WC run on Ta₂Pt₉Al (P4/mmm, No. 123), point defect Ti_Ta, on 1 of 4 sublattice sites finished: density of states within about 0.4 eV of the Fermi level = 0.593 states/eV per atom
r²SCAN run on Ra₂CuPoO₆ (Fm-3m, No. 225), point defect Sb_Po, on 1 of 4 sublattice sites finished: density of states within about 0.4 eV of the Fermi level = 0.344 states/eV per atom
TM run on MgLa₂YO (P4/mmm, No. 123), neutral point defect V_Mg, 40-atom supercell finished: density of states within about 0.4 eV of the Fermi level = 0.897 states/eV per atom
HSE run on SrCuGaN (P4/nmm, No. 129), neutral point defect N_Ga, 32-atom supercell finished: density of states within about 0.4 eV of the Fermi level = 0.247 states/eV per atom